Calculated properties

Formula	Case	Method	Remark	Result
transition state 2 of the Si(OSiH₃)F₂-OSiH₃ + HF₂⁻ reaction in aqueous solution (Si–O scission, cluster model of SiO₂)	6 further explicit waters, etchant at 1 mol/L, associative path; at this point: Si-F forms and H transfer	B3LYP-D4/C-PCM	-	Si-O distance (bond to the leaving group) 1.664 Å; magnitude of the imaginary frequency 97 cm-1; Si-F distance (forming bond) 2.598 Å; angle between the forming bond and the bond to the leaving group 178 degrees
first intermediate in the aqueous cleavage of the Si-O bond of Si(OSiH₃)F₂-OSiH₃ (a cluster model of SiO₂) by F⁻	1 further explicit water, etchant at 1 mol/L, associative path; at this point: adduct	B3LYP-D4/C-PCM	-	Si-O distance (bond to the leaving group) 1.656 Å
first intermediate on the neutral-water route for aqueous cleavage of the Si–O bond of Si(OH)₂F–OSi(OH)₃ (cluster model of SiO₂)	1 further explicit water, in pure water, associative path; at this point: adduct	B3LYP-D4/C-PCM	-	Si-O distance (bond to the leaving group) 1.641 Å
the intermediate in the aqueous cleavage of the Si-O bond of Si(OH)2-O in the ring Si(OH)2O(SiH2O)3 (a cluster model of SiO2) by HF with H3PO4	3 further explicit waters, etchant at 1 mol/L, its parts already together, associative path; at this point: adduct	B3LYP-D4/C-PCM	-	Si-O distance (bond to the leaving group) 1.780 Å; Si-F distance (new bond) 1.746 Å; angle between the new bond and the bond to the leaving group 176 degrees
the second transition state in the aqueous cleavage of the Si-O bond of Si(OSiH3)F2-OSiH3 (a cluster model of SiO2) by H3PO4	3 further explicit waters, etchant at 1 mol/L, associative path; at this point: H transfer	B3LYP-D4/C-PCM	-	Si-O distance (bond to the leaving group) 1.642 Å; magnitude of the imaginary frequency 567 cm-1
TS3 for H2O-mediated Si-O bond rupture in Si(OSiH₃)(OH)₂-OSiH₃, a cluster representing SiO₂, in aqueous solution	4 further explicit waters, in pure water, associative path; at this point: H transfer	B3LYP-D4/C-PCM	-	Si-O distance (bond to the leaving group) 1.892 Å; magnitude of the imaginary frequency 567 cm-1
second transition state in the aqueous cleavage of the Si-O bond of Si(CH=CH2)(CH3)2-OSiH3 (a cluster model of a silylated oxide or low-k film) by F⁻	3 further explicit waters, etchant at 1 mol/L, associative path; at this point: Si-O breaks	B3LYP-D4/C-PCM	-	Si-O distance (bond to the leaving group) 2.328 Å; magnitude of the imaginary frequency 104 cm-1
SiH(CH₃)₂–OSiH₃ molecule in water	dash indicates the target bond, before onset of attack	B3LYP-D4/C-PCM	-	Si-O distance (bond to the leaving group) 1.663 Å
second transition state in the aqueous cleavage of the Si-O bond of Si(OH)3-OAs(OH)2 (a cluster model of arsenic-doped oxide) by F⁻ with NH4⁺	3 further explicit waters, etchant at 1 mol/L, its parts already together, associative path; at this point: Si-O breaks	B3LYP-D4/C-PCM	-	Si-O distance (bond to the leaving group) 2.265 Å; magnitude of the imaginary frequency 190 cm-1
first intermediate in the aqueous cleavage of the Si-O bond of Si(OH)3-OSO2OH (a cluster model of SiO2 in sulfuric acid) by HO2⁻ (keeping its O-O bond)	3 further explicit waters, etchant at 1 mol/L, associative path; at this point: adduct	B3LYP-D4/C-PCM	-	Si-O distance (bond to the leaving group) 1.766 Å
third intermediate in the aqueous cleavage of the Si-O bond of Si(OSiH3)2(O⁻)-OSiH3 (a cluster model of SiO2 in an alkali) by water (helped by H3PO4)	3 further explicit waters, etchant at 1 mol/L, associative path; at this point: adduct	B3LYP-D4/C-PCM	-	Si-O distance (bond to the leaving group) 1.971 Å
the second intermediate in the aqueous cleavage of the Si-O bond of SiF3-OSi(OH)3 (a cluster model of SiO2) by H3PO4	no further explicit waters, etchant at 1 mol/L, associative path; at this point: adduct	B3LYP-D4/C-PCM	-	Si-O distance (bond to the leaving group) 1.982 Å
first intermediate on the neutral-water route for aqueous cleavage of the Si–O bond of Si(OH)₂F–OSiH₃ (cluster model of SiO₂)	6 further explicit waters, in pure water, associative path; at this point: adduct	B3LYP-D4/C-PCM	-	Si-O distance (bond to the leaving group) 1.652 Å
fourth transition state in the aqueous cleavage of the Si-O bond of Si(OH)F2-OH by water	3 further explicit waters, in pure water, associative path; at this point: Si-O breaks	B3LYP-D4/C-PCM	the vibrations don't confirm a saddle	Si-O distance (bond to the leaving group) 2.383 Å; magnitude of the imaginary frequency 15 cm-1
second transition state in the aqueous cleavage of the Si-O bond of SiH2(SiH3)-OH (a cluster model of silicon) by water	3 further explicit waters, in pure water, associative path; at this point: Si-O breaks and 2 H transfers	B3LYP-D4/C-PCM	-	Si-O distance (bond to the leaving group) 1.875 Å; magnitude of the imaginary frequency 300 cm-1
second intermediate in the aqueous cleavage of the Si-O bond of Si(NH2)(OH)2-OSiH3 (a cluster model of silicon oxynitride) by two HF	3 further explicit waters, etchant at 1 mol/L, its parts already together, associative path; at this point: adduct	B3LYP-D4/C-PCM	-	Si-O distance (bond to the leaving group) 1.726 Å